First-principles data

## Mn substituting for Ir at the Σ3 (112)[1-10] symmetric tilt grain boundary in IrAl with the CsCl structure, 1 solute atom per 0.88 nm²
r²SCAN results
remark: not checked against measurements
min E_seg vs. substitutional solute in bulk IrAl (E_seg < 0: segregation favored): 0.08 eV